Computed values

formula	case	functional	remark	log10 k_fwd (s⁻¹) at 200 °C	log10 k_fwd (s⁻¹) at 300 °C	log10 k_fwd (s⁻¹) at 400 °C
dissociation of BH2N(C(CH3)(NCH3))(CH3)* into Me-amd* and BH2* on Ru(0001)	Me-amd: N,N'-dimethylacetamidinate	harmonic transition-state theory on RPBE//rev-vdW-DF2	a lower, chelated state may have been missed	6.9	8.2	9.1